(110) tetragonal CsBr2 surface (space group I4/mmm), 13.8 Å film; HLE17; E_vac − E_VBM 7.05 eV
(100) orthorhombic ordered CdS0.6Se0.4 surface (space group Imm2), 8.4 Å film; GGA-PBEsol; E_vac − E_VBM 5.88 eV
(10-11) trigonal BaAl2Ti2O8 surface (space group P-3), 8.2 Å film; GGA-PBEsol; E_vac − E_VBM 6.62 eV
(11-20) rhombohedral ordered Ba0.5Sr0.5Te surface (space group R-3m), 9.6 Å film; r2SCAN+D3(BJ); E_vac − E_VBM 4.28 eV
NaIrS2 (space group P-3m1), (10-10) surface, 12.6 Å film; vdW-DF3-opt2; E_vac − E_VBM 4.74 eV
(100) tetragonal ordered Mg0.25Zn0.75O surface (space group I4/mmm), 6.4 Å film; HISS; E_vac − E_VBM 6.04 eV
(010) monoclinic ordered InP0.5Sb0.5 surface (space group Cm), 8.8 Å film; GGA-PBEsol; E_vac − E_VBM 4.88 eV
monoclinic ZrSnSe4 (space group P21/m), 2D form, 2 layers; DFT-LDA; E_vac − E_VBM 6.01 eV
(001) tetragonal AuInTe2 surface (space group I-42m), 6.9 Å film; r²SCAN; E_vac − E_VBM 5.92 eV
(001) scheelite-type scandium orthovanadate surface, 5.3 Å film; r2SCAN+D3(BJ)-ATM; E_vac − E_VBM 8.18 eV
orthorhombic germanium disulphide (GeS2) (space group Fdd2), (100) surface, 6.4 Å film; N12-SX; E_vac − E_VBM 6.04 eV
hexagonal LaFI2 (space group P63/mmc), 2D form, 4 layers; TPSS; E_vac − E_VBM 6.51 eV
(110) orthorhombic SnGe2 surface (space group Imma), 9.9 Å film, hydrogen-capped; GGA-PBEsol; E_vac − E_VBM 4.63 eV
(010) monoclinic Ba2SrWO6 surface (space group C2/m), 12.0 Å film; GGA-PBEsol; E_vac − E_VBM 4.99 eV
orthorhombic sodium acid fluoride (NaHF2) (space group Pnnm), (001) surface, 8.6 Å film; r²SCAN; E_vac − E_VBM 8.38 eV
InBr3 (space group C2/m), sheet, 3 layers; PBEsol+D3; E_vac − E_VBM 6.96 eV